Simulation summary

r2SCAN gives Au interstitial in hydrogenated amorphous silicon nitride (a-SiN:H, 20 at.% H) (charge +1 e, most stable site in each amorphous cell, cell-averaged) (remark: the glass is a bond-switching model; the guest binds to a flaw of the glass in some cells) a Bader charge of Au of -0.68 e and a net spin moment of 0.0 μB.
r2SCAN predicts that Au migration by the vacancy mechanism in HfC (Fm-3m) (on Hf's site, paired with a vacancy of Hf) has a Bader charge of Au (at the transition state) of -0.25 e, a magnetic moment of Au (at the transition state) of 0 μB, a relaxation volume (at the transition state) of 4.0 Å³ and a shortest Au-C distance (at the transition state) of 2.21 Å.
r2SCAN predicts that gold diffusion via vacancies in orthorhombic Si2Ti (#63) (on the Si site, paired with a V_Si, axes a < c < b) has a Bader charge of Au (in the lowest state) of -1.18 e, a magnetic moment of Au (in the lowest state) of 0 μB, a relaxation volume (in the lowest state) of 2.6 Å³, a shortest Au-Si distance (in the lowest state) of 2.52 Å and a shortest Au-Ti distance (in the lowest state) of 2.74 Å.
r2SCAN gives gold interstitial migration in hexagonal CW (#187) a Bader charge of Au (at the transition state) of -0.59 e, a magnetic moment of Au (at the transition state) of 0 μB, a relaxation volume (at the transition state) of 23.5 Å³, a shortest Au-C distance (at the transition state) of 2.07 Å and a shortest Au-W distance (at the transition state) of 2.32 Å.
r2SCAN predicts that gold interstitial migration in cubic NiSi2 (#225) has a Bader charge of Au (in the lowest state) of -0.72 e, a magnetic moment of Au (in the lowest state) of 0 μB, a relaxation volume (in the lowest state) of 20.1 Å³, a shortest Au-Si distance (in the lowest state) of 2.49 Å and a shortest Au-Ni distance (in the lowest state) of 2.52 Å.
r2SCAN predicts that interstitial Au in Ta2C (P-3m1) has a Bader charge of Au of -1.74 e, a magnetic moment of Au of 0 μB, a relaxation volume of 22.6 Å³ and a shortest Au-Ta distance of 2.37 Å.
r2SCAN predicts that an added Au atom in hexagonal NV (#187) (in a V site, the original V pushed off it) has a Bader charge of Au of 0.12 e, a magnetic moment of Au of 0 μB, a relaxation volume of 26.3 Å³, a shortest Au-N distance of 2.00 Å and a shortest Au-V distance of 2.22 Å.